compound  system  theory  remark  result
silicon dangling bond back-bonded to three silicon atoms near the interface of Al2O3 with Si(001)  0.9 Å into the Si from interface 1, the upper (001) face of Si against Al2O3, total charge 0, reaction: Si• + H2 → Si-H + H  r2SCAN + transition-state theory with a kT/h prefactor  one path at one site in one model; the bonds that change differ from those named; the released atom ends up bonded, not free; the same calculation in HSE06 missed its lab check  log10 of the zero-point-corrected forward rate per second (at 125 °C) 2.4; log10 of the zero-point-corrected forward rate per second (at 400 °C) 6.9; log10 of the zero-point-corrected reverse rate per second (at 125 °C) -4.3; log10 of the zero-point-corrected reverse rate per second (at 400 °C) 3.0
N(Si)2(Ga) dangling-bond defect near the interfaces of Si3N4 with the polar faces of Al0.25Ga0.75N  1.4 Å into the amorphous Si3N4 from interface 1, the metal face, (0001), of Al0.25Ga0.75N against Si3N4, total charge +1, reaction: N-H + H on an anion → bare N + H2  r2SCAN + transition-state theory with a kT/h prefactor  one path at one site in one model; a lower spin state wasn't relaxed; not checked against measurements  log10 of the zero-point-corrected forward rate per second (at 125 °C) -40.6; log10 of the zero-point-corrected forward rate per second (at 400 °C) -18.5
near-interface regular Si-Si bond in SiO2 on Si(001)  0.2 Å into the amorphous SiO2 from interface 2, total charge 0, reaction: Si-Si + HF → Si-F + H-Si  RPBE + transition-state theory with a kT/h prefactor  one path at one site in one model; not checked against measurements  log10 of the zero-point-corrected forward rate per second (at 125 °C) 4.9; log10 of the zero-point-corrected forward rate per second (at 400 °C) 8.4; log10 of the zero-point-corrected reverse rate per second (at 125 °C) -9.9; log10 of the zero-point-corrected reverse rate per second (at 400 °C) -0.4
an O vacancy near the interface of orthorhombic Hf0.5Zr0.5O2(100) on amorphous SiO2  1.8 Å into the orthorhombic Hf0.5Zr0.5O2 from interface 2, total charge +1, reaction: H in the O vacancy → the vacancy + H on a nearby anion  r2SCAN + transition-state theory with a kT/h prefactor  one path at one site in one model; an end point may not be fully relaxed; the path dips below its start; not checked against measurements  log10 of the zero-point-corrected forward rate per second (at 125 °C) -13.8; log10 of the zero-point-corrected forward rate per second (at 400 °C) -2.6
N dangling bond (back-bonded to two Si) near the SiO2/Si3N4 interface  4.9 Å into the amorphous Si3N4 from interface 1, total charge 0, reaction: N-H → bare N + H on a nearby anion  RPBE + transition-state theory with a kT/h prefactor  one path at one site in one model; not checked against measurements  log10 of the zero-point-corrected forward rate per second (at 125 °C) -10.1; log10 of the zero-point-corrected forward rate per second (at 400 °C) -0.5; log10 of the zero-point-corrected reverse rate per second (at 125 °C) 10.7; log10 of the zero-point-corrected reverse rate per second (at 400 °C) 11.8
Si dangling bond (three O back bonds) near the interface of SiO2 with the polar faces of 4H-SiC  4.6 Å into the amorphous SiO2 from interface 1, the Si face, (0001), of 4H-SiC against SiO2, total charge 0, reaction: Si• + HCl → Si-Cl + H  HISS + transition-state theory with a kT/h prefactor  one path at one site in one model; a higher saddle may be missing; not checked against measurements  log10 of the zero-point-corrected forward rate per second (at 125 °C) 8.6; log10 of the zero-point-corrected forward rate per second (at 400 °C) 10.6; log10 of the zero-point-corrected reverse rate per second (at 125 °C) 3.2; log10 of the zero-point-corrected reverse rate per second (at 400 °C) 7.4
a Si dangling bond (backed by three Si) near the interface of SiO2 on Si0.75Ge0.25(001) strained to Si  0.8 Å into the Si0.75Ge0.25 from interface 2, total charge +1, reaction: Si-H + H in a bond of the channel → bare Si + H2  HSE06 + transition-state theory with a kT/h prefactor  one path at one site in one model; the H2 is bound to the site; the reactants have a lower arrangement; this method missed its lab check  log10 of the zero-point-corrected forward rate per second (at 125 °C) 3.0; log10 of the zero-point-corrected forward rate per second (at 400 °C) 7.3
S vacancy near the interface of amorphous HfO2 on monolayer MoS2  1.5 Å into the monolayer MoS2 from interface 1, total charge 0, reaction: the S vacancy + H2 → 2 H on its cations  r2SCAN+rVV10 + transition-state theory with a kT/h prefactor  one path at one site in one model; a lower spin state wasn't relaxed; not checked against measurements  log10 of the zero-point-corrected forward rate per second (at 125 °C) 7.3; log10 of the zero-point-corrected forward rate per second (at 400 °C) 9.8; log10 of the zero-point-corrected reverse rate per second (at 125 °C) 2.1; log10 of the zero-point-corrected reverse rate per second (at 400 °C) 6.8
V_O defect in the interface region of a-SiO2 on a-InGaZnO4, interface model 2  0.5 Å into the amorphous SiO2 from interface 2, total charge +1, reaction: H in the O vacancy → the vacancy + H on a nearby anion  r2SCAN + transition-state theory with a kT/h prefactor  one path at one site in one model; not checked against measurements  log10 of the zero-point-corrected forward rate per second (at 125 °C) -21.2; log10 of the zero-point-corrected forward rate per second (at 400 °C) -7.0
a regular Al-O bond near the interface of Al2O3 on Al0.25Ga0.75N(0001)  1.6 Å into the amorphous Al2O3 from interface 1, the Ga face, (0001), of Al0.25Ga0.75N against Al2O3, total charge 0, reaction: among the atoms of Al-O + HF, a step that breaks O-Al, Al-F, O-H and Al-F and forms O-H, O-Al, Al-F and Al-F  r2SCAN+rVV10 + transition-state theory with a kT/h prefactor  one path at one site in one model; a more direct path may be much lower; not checked against measurements  log10 of the zero-point-corrected forward rate per second (at 125 °C) -18.0; log10 of the zero-point-corrected forward rate per second (at 400 °C) -5.1; log10 of the zero-point-corrected reverse rate per second (at 125 °C) 9.7; log10 of the zero-point-corrected reverse rate per second (at 400 °C) 11.3
•Si≡N3 defect near the interface of Si3N4 on polar-face GaN  5.1 Å into the amorphous Si3N4 from interface 2, the N face, (000-1), of GaN against Si3N4, total charge 0, reaction: Si• + H2 → Si-H + H  LC-ωPBE + transition-state theory with a kT/h prefactor  one path at one site in one model; not checked against measurements  log10 of the zero-point-corrected forward rate per second (at 125 °C) 9.1; log10 of the zero-point-corrected forward rate per second (at 400 °C) 10.9; log10 of the zero-point-corrected reverse rate per second (at 125 °C) 10.5; log10 of the zero-point-corrected reverse rate per second (at 400 °C) 11.7
oxygen vacancy (V_O) close to the interface between amorphous ZrO2 and amorphous Al2O3  5.4 Å into the amorphous ZrO2 from interface 1, total charge +1, reaction: H in the O vacancy → the vacancy + H on a nearby anion  HISS + transition-state theory with a kT/h prefactor  one path at one site in one model; not checked against measurements  log10 of the zero-point-corrected forward rate per second (at 125 °C) -16.1; log10 of the zero-point-corrected forward rate per second (at 400 °C) -4.0
O vacancy near the interface of amorphous HfO2 on monolayer WS2  6.1 Å into the amorphous HfO2 from interface 1, total charge +1, reaction: H in the O vacancy → the vacancy + H on a nearby anion  r2SCAN+rVV10 + transition-state theory with a kT/h prefactor  one path at one site in one model; not checked against measurements  log10 of the zero-point-corrected forward rate per second (at 125 °C) -21.6; log10 of the zero-point-corrected forward rate per second (at 400 °C) -7.3
ordinary Hf–O bond in the vicinity of the interface of amorphous HfO2 on amorphous SiO2  2.1 Å into the amorphous HfO2 from interface 1, total charge 0, reaction: among the atoms of Hf-O + H2O, a step that breaks Hf-O, Hf-O, Hf-O and O-H and forms Hf-O, Hf-O, Hf-O, Hf-O, Hf-O and O-H  HSE06 + transition-state theory with a kT/h prefactor  one path at one site in one model; a more direct path may be much lower; not checked against measurements  log10 of the zero-point-corrected forward rate per second (at 125 °C) -14.8; log10 of the zero-point-corrected forward rate per second (at 400 °C) -3.3; log10 of the zero-point-corrected reverse rate per second (at 125 °C) 4.3; log10 of the zero-point-corrected reverse rate per second (at 400 °C) 8.0
a Si dangling bond (backed by two Ge and one Si) near the interface of HfO2/SiO2 on Si0.75Ge0.25(001) strained to Si  0.6 Å into the Si0.75Ge0.25 from interface 4, the lower (001) face of Si0.75Ge0.25 against SiO2, total charge 0, reaction: Si• + NH3 → Si-NH2 + H  RPBE + transition-state theory with a kT/h prefactor  one path at one site in one model; the bonds that change differ from those named; the released atom ends up bonded, not free; not checked against measurements  log10 of the zero-point-corrected forward rate per second (at 125 °C) 0.2; log10 of the zero-point-corrected forward rate per second (at 400 °C) 5.6; log10 of the zero-point-corrected reverse rate per second (at 125 °C) 8.4; log10 of the zero-point-corrected reverse rate per second (at 400 °C) 10.5
oxygen vacancy (V_O) close to the interface between amorphous Al2O3 and amorphous InGa3Zn2O8  1.3 Å into the amorphous Al2O3 from interface 2, total charge 0, reaction: the O vacancy + H2 → 2 H on its cations  HSE06 + transition-state theory with a kT/h prefactor  one path at one site in one model; not checked against measurements  log10 of the zero-point-corrected forward rate per second (at 125 °C) 10.2; log10 of the zero-point-corrected forward rate per second (at 400 °C) 11.6; log10 of the zero-point-corrected reverse rate per second (at 125 °C) -7.1; log10 of the zero-point-corrected reverse rate per second (at 400 °C) 1.3
ordinary Zn–O bond in the vicinity of the interface of amorphous HfO2 on amorphous InGaZn4O7  1.9 Å into the amorphous InGaZn4O7 from interface 2, total charge 0, reaction: Zn-O + H2 → Zn-H + H-O  HISS + transition-state theory with a kT/h prefactor  one path at one site in one model; may include a change elsewhere in the stack; not checked against measurements  log10 of the zero-point-corrected forward rate per second (at 125 °C) 3.9; log10 of the zero-point-corrected forward rate per second (at 400 °C) 7.8
Ga dangling bond backed by two As atoms and one O atom near the Al2O3 interface with the cation-terminated (001) face of In0.5Ga0.5As  0.5 Å into the In0.5Ga0.5As from interface 1, the upper cation-terminated (001) face of In0.5Ga0.5As against Al2O3, total charge 0, reaction: Ga• + H2O → Ga-OH + H  LC-ωPBE + transition-state theory with a kT/h prefactor  one path at one site in one model; the dangling bond's spin starts on another atom; the released atom ends up bonded, not free; the reactants have a lower arrangement; not checked against measurements  log10 of the zero-point-corrected forward rate per second (at 125 °C) 3.2; log10 of the zero-point-corrected forward rate per second (at 400 °C) 7.4
Ge dangling bond back-bonded to three Ge atoms near the GeO2/Ge(001) interface (model 2)  2.3 Å into the Ge from interface 1, total charge 0, reaction: Ge• + H2 → Ge-H + H  HSE06 + transition-state theory with a kT/h prefactor  one path at one site in one model; the released atom ends up bonded, not free; not checked against measurements  log10 of the zero-point-corrected forward rate per second (at 125 °C) 0.3; log10 of the zero-point-corrected forward rate per second (at 400 °C) 5.7
a Ga dangling bond (backed by three As) near the interface of HfO2 on GaAs(110)  1.0 Å into the GaAs from interface 1, the upper (110) face of GaAs against HfO2, total charge 0, reaction: Ga• + H2 → Ga-H + H  HISS + transition-state theory with a kT/h prefactor  one path at one site in one model; the H2 is bound to the site; the released atom ends up bonded, not free; an end point may not be fully relaxed; not checked against measurements  log10 of the zero-point-corrected forward rate per second (at 125 °C) 4.3; log10 of the zero-point-corrected forward rate per second (at 400 °C) 8.1
regular Si-O bond near the interface of SiO2 on the polar faces of GaN  1.3 Å into the amorphous SiO2 from interface 1, the Ga face, (0001), of GaN against SiO2, total charge 0, reaction: Si-O + HF → Si-F + H-O  r2SCAN + transition-state theory with a kT/h prefactor  one path at one site in one model; not checked against measurements  log10 of the zero-point-corrected forward rate per second (at 125 °C) -11.4; log10 of the zero-point-corrected forward rate per second (at 400 °C) -1.3; log10 of the zero-point-corrected reverse rate per second (at 125 °C) -15.0; log10 of the zero-point-corrected reverse rate per second (at 400 °C) -3.3
germanium dangling bond back-bonded to three germanium atoms near the interface of SiO2 with Ge(001)  1.1 Å into the Ge from interface 2, total charge 0, reaction: Ge• + H2 → Ge-H + H  LC-ωPBE + transition-state theory with a kT/h prefactor  one path at one site in one model; not checked against measurements  log10 of the zero-point-corrected forward rate per second (at 125 °C) -2.1; log10 of the zero-point-corrected forward rate per second (at 400 °C) 4.3
a Si dangling bond (backed by two N and one O) near the interface of Si4O5N2 on Si(001)  1.9 Å into the amorphous Si4O5N2 from interface 1, total charge 0, reaction: Si-H + H2O → Si-OH + H2  HSE06 + transition-state theory with a kT/h prefactor  one path at one site in one model; not checked against measurements  log10 of the zero-point-corrected forward rate per second (at 125 °C) -9.4; log10 of the zero-point-corrected forward rate per second (at 400 °C) -0.1; log10 of the zero-point-corrected reverse rate per second (at 125 °C) -19.0; log10 of the zero-point-corrected reverse rate per second (at 400 °C) -5.8
ordinary Ga–O bond in the vicinity of the interface of amorphous Al2O3 on amorphous InGaZnO4  1.1 Å into the amorphous InGaZnO4 from interface 2, total charge 0, reaction: Ga-O + H2 → Ga-H + H-O  r2SCAN+rVV10 + transition-state theory with a kT/h prefactor  one path at one site in one model; may include a change elsewhere in the stack; the bonds that change differ from those named; not checked against measurements  log10 of the zero-point-corrected forward rate per second (at 125 °C) 5.9; log10 of the zero-point-corrected forward rate per second (at 400 °C) 9.0